crystal & symmetry & system & theory & cleaving energy [J/m²] \\
\hline
ordered Hf0.5Zr0.5S2 & P21/m, #11 & free-standing 2D crystal, thickness of 2 layers & PBE+D3(BJ) & 0.43 \\
ordered SnS1.5Se0.5 & Cm, #8 & free-standing 2D crystal, 1L & PET-OMAD-S+D3(BJ) (machine-learned potential) & 0.51 \\
ScAgP2S6 & P-31c, #163 & free-standing 2D crystal, thickness of 2 layers & PBE+D3(BJ) & 0.34 \\
InGa3Se4 & Cm & sheet, 2 layers & r2SCAN+D3(BJ) & 0.26 \\